First-principles data

According to PBE+D3(BJ), the neutral Se_Te defect (site 5 of 5) in triclinic Sb6Se4Te5 (P1) (30-atom supercell, referenced to the pure elements) has a formation enthalpy of -0.42 eV.
At the DFT (PBEsol) level, the neutral Ge_Si defect in trigonal Ge5Si (P3m1) (supercell size: 24 atoms, chemical potential limit: Ge-rich) shows a formation enthalpy of 0.07 eV.
At the PET-OMat-S (machine-learned potential) level, the neutral Bi_Se defect (3-fold site) in a sheet of AgP2BiSe6 (30-atom supercell, referenced to the pure elements) shows a formation enthalpy of 1.09 eV.
At the DFT (PBEsol) level, the neutral V_W defect (site 2 of 3) in tetragonal ordered W0.75Mo0.25O3 (P4mm) (32-atom supercell, referenced to the pure elements) shows a formation enthalpy of 17.34 eV.
According to DFT (PBE), the neutral As_i defect in monoclinic SbAs4 (C2/m) (supercell size: 30 atoms, chemical potential limit: Sb-rich) has a formation enthalpy of 2.09 eV.
According to DFT (PBE), the neutral V_Hf defect in monoclinic HfO2 (P2_1/c) (supercell size: 24 atoms, chemical potential limit: O-rich) has a formation enthalpy of 5.78 eV.
According to DFT (PBEsol), a neutral Zn vacancy in Hg3ZnSe2Te2 (P1) (32-atom cell, from the pure elements) has a formation enthalpy of 1.87 eV.
According to r2SCAN meta-GGA, the neutral Nb_Ta defect (site 2 of 2) in monoclinic Nb4Ta2AsP5 (Cm) (36-atom supercell, referenced to the pure elements) (remark: doubtful: it includes the strain energy of another functional's geometry) has a formation enthalpy of -0.13 eV.
At the DFT (PBEsol) level, the neutral O_i defect in monoclinic Al2Ga2GeO8 (C2/m) (39-atom supercell, referenced to the pure elements) shows a formation enthalpy of 2.41 eV.
According to PET-OMAD-S (machine-learned potential), the neutral Nb_i defect in hexagonal WNbTe4 (P-6m2) (24-atom supercell, referenced to the pure elements) (remark: doubtful: it includes the strain energy of another functional's geometry) has a formation enthalpy of 1.39 eV.
According to SevenNet-0 (machine-learned potential), the neutral Pd_Cd defect in cubic PdCdLi2 (Fm-3m) (32-atom supercell, referenced to the pure elements) has a formation enthalpy of -0.07 eV.
At the DFT (PBEsol) level, the neutral Sb_In defect in orthorhombic Ga4In2P3Sb3 (Pmm2) (24-atom supercell, referenced to the pure elements) shows a formation enthalpy of 1.45 eV.
At the DFT-LDA level, a neutral Ga-on-Al antisite in Ga3AlAs2Bi2 (P3m1) (32-atom cell, from the pure elements) (remark: doubtful: it includes the strain energy of another functional's geometry) shows a formation enthalpy of 0.24 eV.
At the DFT (PBEsol) level, the neutral V_O defect (next to 2 Zr) in tetragonal ordered BaZr0.5Ti0.5O3 (P4mm) (30-atom supercell, referenced to the pure elements) shows a formation enthalpy of 6.67 eV.
At the DFT (PBEsol) level, the neutral H_i defect in trigonal Sc2YN3 (P-3m1) (36-atom supercell, referenced to the pure elements) shows a formation enthalpy of 0.42 eV.
According to rVV10, the neutral Zr_Ti defect in cubic ordered Zr0.75Ti0.25N (Pm-3m) (32-atom supercell, referenced to the pure elements) (remark: doubtful: it includes the strain energy of another functional's geometry) has a formation enthalpy of -0.26 eV.
At the DFT (PBEsol) level, the neutral Co_Al defect (site 4 of 6) in trigonal Al6Pt3Co (P3m1) (30-atom supercell, referenced to the pure elements) shows a formation enthalpy of 2.39 eV.
According to WC, the neutral V_Sr defect in Ruddlesden-Popper MnSr2O4 (28-atom supercell, referenced to the pure elements) (remark: doubtful: it includes the strain energy of another functional's geometry) has a formation enthalpy of 8.30 eV.
At the DFT (PBE) level, a neutral N vacancy in TiNbCN (P4/mmm) (32-atom cell, from the pure elements) (remark: doubtful: it includes the strain energy of another functional's geometry) shows a formation enthalpy of 2.44 eV.
According to DFT-LDA, a neutral Cd interstitial in Cd2SSe (R-3m) (28-atom cell, from the pure elements) (remark: doubtful: it includes the strain energy of another functional's geometry) has a formation enthalpy of 1.25 eV.
According to SevenNet-0 (machine-learned potential), a neutral Te vacancy (site 1 of 3) in Ga2TeSe (Cm) (36-atom cell, from the pure elements) (remark: doubtful: it includes the strain energy of another functional's geometry) has a formation enthalpy of 1.38 eV.
According to DFT (PBEsol), the neutral Au_Mg defect in trigonal Mg2Au3 (P-3m1) (supercell size: 30 atoms, chemical potential limit: Mg-rich) has a formation enthalpy of 1.54 eV.
According to DFT (PBE), the neutral V_Al defect in cubic Ag3Al (Pm-3m) (supercell size: 32 atoms, chemical potential limit: Al-rich) (remark: doubtful) has a formation enthalpy of 0.65 eV.
According to PBEsol+D3(BJ), the neutral Zn_i defect in monoclinic ordered Cd0.4Zn0.6S (Cm) (30-atom supercell, referenced to the pure elements) (remark: doubtful: it includes the strain energy of another functional's geometry) has a formation enthalpy of 2.09 eV.